InGa₂AlO₆ [Pbcn, #60] by r²SCAN => energy of formation -2.27 eV per atom
CsBaHfTaO₆ [Cmcm, #63] by HSE => calculated band gap 3.39 eV
Si₁₅C₁₂N₄ [I-43m, #217] by r²SCAN => net moment 0.00 μB per atom
KCdAlP2 [P2/m], neutral Cd vacancy, Cd-rich by r²SCAN => defect formation energy 2.27 eV
C11b niobium disilicide(103) by r²SCAN => surface energy 1.82 J/m²
MoMn₇As₂(001) [P4mm, #99], slab: large by r²SCAN => adsorption energy of H by r2SCAN -0.26 eV, adsorption energy of S by r2SCAN -0.76 eV, adsorption energy of H less that of S by r2SCAN 0.50 eV
ZnIn₄Al₂SiP₈ [P2, #3] by a fit to the RPA's screening (on r2SCAN's bands) => inverse range of the screening 1.22 Å⁻¹
AuAl15Ti8O40 [Pm] by HSE => net moment 0.00 μB per atom
Cu₆Ge₅O₁₄(BO₃)F [P1, #1] by r2SCAN+U => net moment 0.00 μB per atom
In₁₂Ga₄BiP₁₅ [I-43m, #217] by r²SCAN => density 4.84 g/cm³, energy above competing phases 24 meV/atom, cohesive energy 3.29 eV/atom
CuMg30BSe32 [C2] by HSEsol => volume 25.2 Å³ per atom
SrSc2O4 [Fd-3m] by r²SCAN => volume 14.2 Å³ per atom
PtGaSi(111) [F-43m, #216] by r²SCAN => surface energy 1.00 J/m²
monoclinic CuO [C2/c], (111) surface by r2SCAN+U+rVV10 => ionization potential 5.70 eV [measured: CuO (monoclinic, C2/c): ionisation energy 5.42 eV]
RaHfN₂ [R-3m, #166] by r2SCAN+rVV10 => net moment 0.00 μB per atom
Ac₃TlO(221) [Pm-3m, #221] by r2SCAN+rVV10 => surface energy 0.94 J/m²
KLi2NbS4 [I-42m], (101) surface, against: InP by HSE06, as a correction to r2SCAN+rVV10 (remark: about 1.5 eV more on a face of like energy) => ionisation energy by HSE06 5.62 eV, electron affinity by HSE06 2.60 eV
YFe₂Co₅B₂ [Cmmm, #65] by r²SCAN => energy of formation -0.24 eV per atom
Ba₂Pt₃O₈ [C2/m, #12] by r²SCAN => density 8.22 g/cm³, energy above competing phases 36 meV/atom, cohesive energy 4.82 eV/atom
La₂Po₃ [R-3m, #166] by r²SCAN => density 6.89 g/cm³, energy above competing phases 96 meV/atom, cohesive energy 4.35 eV/atom
2H-WS2 [P63/mmc] by HSE => calculated least direct gap 2.24 eV, calculated band gap with spin-orbit coupling 1.52 eV [measured: smallest direct gap 1.98 eV (300 K, A exciton transition energy, exciton binding not added), band gap 1.35 eV (layer-type)]
KTi₆N₈ [P2₁/m, #11] by GGA-PBEsol => energy of formation -1.51 eV per atom
NaHfTi₂N₄ [R-3m, #166] by r²SCAN => bulk modulus 166 GPa
EuPd3O4 [Pm-3n] by r²SCAN => energy of formation -1.41 eV per atom